First-principles data

According to PBEsol, ordered AlAs₀.₄Sb₀.₆ (space group R3m) has a volume of 26.6 Å³/atom. According to PET-OMAD-S+D3(BJ) (machine-learned potential), InPS3Se (space group P1) (+1.5% uniaxial strain along [001]) has a volume of 23.1 Å³/atom.